Formula & Case & Theory & Remark & Harmonic wavenumber [cm-1] & Harmonic frequency ω of the deuterated analog (D for H) [cm-1] \\
\hline
α-cristobalite SiO2(101) with 4.9 single silanols per nm² & band of the La-O stretch of OH bonded to La (one mode per cell) at the reacting site before the step La-O-H* + HfCl4 → La-O-HfCl3* + HCl (earlier: LaCp3 binds at O-H and loses Cp as CpH, then H2O replaces the grafted group's Cp with OH, releasing CpH (twice)), 1.6 nm² cell & r²SCAN+rVV10 & such values missed their lab check in r2SCAN+rVV10; other bonds also changed, which the equation doesn't show; less sure, as it couples to atoms that were held & 534 & 527 \\